Calculated properties

At the r2SCAN+rVV10 with HSE06 band edges level, an orthorhombic BaTiO3(100)/AlInP2(001) [zincblende (100)] heterostructure, fit 3 shows a valence band offset (film relative to the substrate) of -1.99 eV and a conduction band offset (film relative to the substrate) of -0.657 eV.